First-principles data

When MgScZr2 (Pmm2) is calculated with DFT-PBEsol, the bulk modulus is 66 GPa.
We ran DD-PBE0 on an Al-on-Ga substitution in TlGaF6 (R-3) (substitution level 1/4) and found that its theoretical widest gap near the Fermi level is 7.416 eV and its theoretical gap between filled and empty levels is 7.416 eV.
When neutral antisite As on the S sublattice in USAs (P4/nmm) (supercell size: 24 atoms) is calculated with DFT-PBEsol, the mean outward shift of the defect site's first shell of neighbours is 0.040 Å and the largest shift of a host atom is 0.042 Å.
We ran DFT-r2SCAN on SrTl2AsP (P1) and found that its volume is 29.1 Å³/atom.